Calculated properties

r2SCAN gives hexagonal CaNi2Zn3 (P6/mmm) a density of states N(E) averaged over approximately E_F ± 0.4 eV of 0.472 states/eV per atom.
r2SCAN predicts that orthorhombic Al3P2As (Cmc21) has a unit-cell edge length a of 3.913 Å, a b-axis length of 20.33 Å and a lattice parameter c of 6.428 Å.
HSE12 gives a 2D slab of rhombohedral HfZrSnS6 (R3) (1L) a calculated direct gap E_g,dir of 2.349 eV.
HLE17 predicts that monoclinic Mg3ZnS3Te (Pm) has a directional harmonic mean hole mass ⟨1/m_h*⟩⁻¹ of 0.502 m₀.
r2SCAN predicts that a neutral Si-on-Ni antisite in rhombohedral CoNi3Si4 (R3) (cell size N_atoms = 32) has a mean outward NN displacement Δr around the defect of 0.032 Å and a maximum host-atom displacement of 0.249 Å.
PET-OMat-S (machine-learned potential) predicts that an Au atom occupying a Ni lattice site in monoclinic Ti3Ni4Ge2Si2 (C2/m) (1/12 substitution) has an energy of substitution of 1.39 eV.
optB86b-vdW predicts that VSnS4 (Pmn21) has a magnetic moment per atom of 0.13 μ_B/atom.
rMS-RPBEl predicts that trigonal CaSnTeO6 (P312) has a m_e* of 0.44 m₀.
HSE06 predicts that orthorhombic Rb2IBrF2 (Cmcm) has a formation energy referenced to the I4/mmm phases of RbIF and RbBrF of -18.63 meV per atom.
HSE06 predicts that trigonal Mg2GeO4 (P-3m1) has a calculated density of 3.991 g/cc, a mean nearest-neighbour distance of 1.847 Å, a unit-cell edge length a of 6.003 Å, a lattice parameter c of 4.939 Å and a mean interatomic distance between germanium and its 4 nearest neighbouring atoms of 1.762 Å. In the lab, Mg2GeO4 (orthorhombic, Pnma) shows a density of 4.02 g/cm³.
PBEsol predicts that a Ga atom occupying a Sc lattice site in rhombohedral Sc6TeO12 (R-3) (1/12 substitution) (remark: doubtful: the cell isn't fully relaxed) has an energy of substitution of 4.84 eV.
r2SCAN predicts that a neutral interstitial H atom in tetragonal YPdAl5 (P4/mmm) (cell size N_atoms = 28) has a maximum host-atom displacement of 0.191 Å.
r2SCAN predicts that an Al atom occupying a Nb lattice site in 2H-NbSe2 (P63/mmc) (1/8 substitution) (remark: doubtful: the cells may differ in a second way, such as a distortion that only some of them made, so their differences needn't come from the stated change) has a density of states N(E) averaged over approximately E_F ± 0.4 eV of 0.567 states/eV per atom.
HSE06 predicts that orthorhombic Cd3Zn2Se2Te3(100) surface (Imm2) (slab thickness = 6.5 Å) has a calculated energy gap of 2.08 eV.
PBEsol predicts that rhombohedral NaLi4NBr2(11-20) surface (R-3m) (slab thickness = 9.5 Å) has a calculated direct gap E_g,dir of 1.208 eV.
r2SCAN gives an Ag atom occupying a Cu lattice site (4-fold site) in orthorhombic Ca2MgCu3As4 (C222) (1/9 substitution) an energy of substitution of -0.03 eV.